Simulation summary

- VAsO3 (space group Pnma): a test of r2SCAN+U's magnetic order (no splitting calculated) average altermagnetic splitting ⟨ΔE⟩ from HSE06 0.000 eV
- cubic B7 Br1 O13 Rh3 (space group No. 219): HSE06 hybrid DFT calculated band-gap energy 3.1 eV
- orthorhombic H2 Mo4 N1 (space group No. 55), (100) facet: r2SCAN meta-GGA WF 4.8 eV
- orthorhombic RbPbI3 (rubidium lead triiodide) (space group No. 62): r2SCAN+rVV10 formation energy -1.1 eV atom⁻¹
- tetragonal Sn1 V6 Zn1 (space group No. 123): r2SCAN meta-GGA volume 15 A^3/atom
- monoclinic Al2 Ge1 Mg1 O6 (space group No. 14): r2SCAN meta-GGA crystal density 4.08 g/cm3, formation energy with respect to competing phases 33 meV/atom, cohesive energy of the solid 5.78 eV atom⁻¹
- CdZn2Te3 (space group Cmc21), light: lamp, lifetime: 1, gap: HSE06, bands: semilocal: AMSET (on r2SCAN's bands) μ_e in the photovoltaic cell 652.5 cm²/(V s), hole mobility (μ_h) of the cell's absorber 54.0 cm²/(V s)
- orthorhombic Al1 Ba1 Ni1 Si2 (space group No. 62): r2SCAN meta-GGA volume 21 A^3/atom
- triclinic C20 F15 In9 (space group No. 1), treated as non-magnetic: r2SCAN+rVV10 volume 14 A^3/atom
- orthorhombic Fe1 N1 Sr1 (space group No. 63): r2SCAN meta-GGA volume 20 A^3/atom
- MnGa (space group Pmma): r2SCAN meta-GGA magnetic moment 0.0 μB per atom
- triclinic Mg1 O6 Pd1 V2 (space group No. 1): r2SCAN+U crystal density 5.05 g/cm3, formation energy with respect to competing phases 131 meV/atom
- orthorhombic C2 Pt1 S2 Sr5 (space group No. 47): r2SCAN meta-GGA crystal density 4.29 g/cm3, formation energy with respect to competing phases 265 meV/atom, cohesive energy of the solid 4.56 eV atom⁻¹, total DOS at the Fermi energy 0.52 per eV per atom
- triclinic Li5 Ni6 O9 (space group No. 1): r2SCAN+U magnetic moment 0.1 μB per atom
- m-gallium(II) telluride: DD-RSH-CAM with spin-orbit coupling calculated excess of the smallest direct bandgap over the fundamental bandgap at the DD-RSH-CAM level 0.01 eV
- tetragonal Mn1 N1 Ta1 (space group No. 129): PBEsol+DMFT at 600 K magnetic-ion PDOS normalized to the total DOS at the poorer DMFT gap edge (0 when the gap is absent or determined by a wide band) 0.00 %
- rhombohedral Co3 Ge1 Ni4 (space group No. 166): r2SCAN meta-GGA volume 11 A^3/atom
- monoclinic Ir1 Pt1 S5 Zr1 (space group No. 10): r2SCAN+rVV10 crystal density 6.80 g/cm3, formation energy with respect to competing phases 65 meV/atom, cohesive energy of the solid 5.32 eV atom⁻¹, total DOS at the Fermi energy 0.03 per eV per atom
- tetragonal Si2 Ti1 W3 (space group No. 99): r2SCAN meta-GGA calculated band-gap energy 0.0 eV
- orthorhombic Au1 In2 Zr2 (space group No. 25): r2SCAN meta-GGA crystal density 9.02 g/cm3, formation energy with respect to competing phases 45 meV/atom, cohesive energy of the solid 4.42 eV atom⁻¹, total DOS at the Fermi energy 0.35 per eV per atom
- CuTiSbS4 (space group Pnma): r2SCAN+rVV10 formation energy -0.8 eV atom⁻¹
- tetragonal Ca1 Co2 N2 Y1 (space group No. 115): r2SCAN meta-GGA formation energy -0.8 eV atom⁻¹
- monoclinic P1 Ru1 S3 (space group No. 12): r2SCAN+rVV10 elastic shear modulus 26 GPa, E 66 GPa
- triclinic As4 Ge1 Sn2 (space group No. 1): r2SCAN+rVV10 volume 23 A^3/atom
- orthorhombic Ca2SiO4 (C2S) (space group No. 33): HSE06 hybrid DFT calculated band-gap energy 6.1 eV
- monoclinic Ge1 Ni1 O5 Tl2 (space group No. 4): r2SCAN+U formation energy -1.3 eV atom⁻¹
- Fe2Ni (space group I4/mmm): r2SCAN with spin-orbit coupling in second variation r2SCAN orbital moment on the atom with the largest magnetic moment 0.044 μ_B
- tetragonal Lu2 O6 Ru1 (space group No. 142): r2SCAN meta-GGA calculated band-gap energy 0.8 eV
- MgSn2VO6 (space group R-3): r2SCAN+U magnetic moment 0.0 μB per atom
- orthorhombic N5 Nb2 Ta1 (space group No. 63), (110) facet: r2SCAN meta-GGA surface energy γ 1.1 J/m2
- tetragonal Co1 Mn1 Pa1 Si2 (space group No. 129): r2SCAN meta-GGA formation energy -0.6 eV atom⁻¹
- orthorhombic N5 V2 Zn3 (space group No. 36): r2SCAN meta-GGA crystal density 5.33 g/cm3, formation energy with respect to competing phases 55 meV/atom, cohesive energy of the solid 4.39 eV atom⁻¹